DFT results

Task: estimate the r²SCAN+U result for USmO4 (R-3m).
Answer: net magnetic moment excluding 4f moments 0.00 μB per formula unit

Q: What does r²SCAN give for CoBiS (P213)?
A: The 3p-projected electron count per S site in the occupied bands is 4.6 and the occupied S 3p band center relative to the valence band maximum is -4.27 eV.

Task: estimate the r²SCAN result for EuGa3(BO3)4 (C2).
Answer: calculated smallest direct gap 0.51 eV

Q: What does r²SCAN give for Ni2CoTi3 (P-3m1)?
A: The calculated E_g is 0.00 eV.

Q: What does r²SCAN+rVV10 give for DyOI (P4/nmm)?
A: The valence-band separation E_v1 − E_v2 is 0.00 eV.

Q: What does r²SCAN+rVV10 shifted to the HSE06 gap give for Rb2LaScS4 (P2/m)?
A: The static index of refraction (electronic only) is 2.20, the high-frequency relative permittivity is 4.84, the index of refraction at 589 nm is 2.32, the long-wavelength birefringence is 0.121, the birefringence Δn at 589 nm is 0.160 and the V_d is 12.

Q: What does r²SCAN+U give for V2NpRbO8 (C2/m)?
A: The formation energy is -2.62 eV per atom.

Task: estimate the r²SCAN+U result for CoCuRb2F6 (Cmmm).
Answer: E(VB) − E(VB−1) in the spin channel of the valence-band maximum 0.01 eV

Task: estimate the r²SCAN result for Ru3TaP2 (Pmc21).
Answer: ε_2^inter(3 eV) 20 and ε_2^inter(5 eV) 11

Task: estimate the r²SCAN+rVV10 result for MoNb3Te8 (Pm).
Answer: total magnetic moment per atom 0.00 μ_B/atom

Task: estimate the r²SCAN with spin–orbit coupling result for AgH3F4 (R-3c).
Answer: spin-splitting energy ΔE (VB) 0.00 meV, valence-band spin-splitting coefficient α 0.00 eV Å, spin splitting Δ_CB 0.00 meV and spin-splitting parameter α of the conduction band 0.00 eV Å

Task: estimate the r²SCAN result for Zn3Rh4W (P4/mmm).
Answer: average QTAIM atomic volume of W 13.4 Å3, average QTAIM atomic volume of Rh 16.1 Å3 and average QTAIM atomic volume of Zn 10.6 Å3

Task: estimate the r²SCAN result for Zn4RhTi5 (P4/mmm).
Answer: Ti 3d partial density of states at the Fermi level per eV per Ti atom 0.80, Rh 4d partial density of states at the Fermi level per eV per Rh atom 0.71 and Zn 3d partial density of states at the Fermi level per eV per Zn atom 0.011

Q: What does r²SCAN give for Mo4WV3 (P4/mmm)?
A: The calculated E_g (with SOC) is 0.00 eV.

Q: What does HSE give for CuGd2RbSeS3 (Cmcm)?
A: The calculated smallest direct gap is 1.84 eV.

Q: What does r²SCAN give for SnAg2Ba2 (C2/c)?
A: The N(E_F) with SOC is 0.10 per eV per atom.